Simulation summary

According to r²SCAN, a (221) slab of ScNi4P2 in P4_2/mnm, #136 (no spin) has a surface formation energy of 1.8 J/m2.